DFT results

Q: What does r2SCAN ΔSCF on r2SCAN+rVV10 geometries give for a surface Rh atom (bonded to 9 Rh, and to C of the adsorbate; level with the adsorbate-free surface's top heavy atom; one of 3 alike) beside the adsorbed product of the step InMe3 → InMe2* + Me* on clean Rh(111) (θ = 1.01 nm⁻²) (remark: its lab check passed, but had no case like this; the product may have lower forms)?
A: The core-level Rh 3d5/2 binding energy (from the Fermi level, calibrated to one measured line) is 306.94 eV, the core-level Rh 3d5/2 binding-energy shift (relative to the substrate's own line) is -0.28 eV, the initial-state part of the Rh 3d5/2 shift (relative to the substrate's own line) is -0.34 eV and the final-state (screening) part of the Rh 3d5/2 shift (relative to the substrate's own line) is 0.06 eV.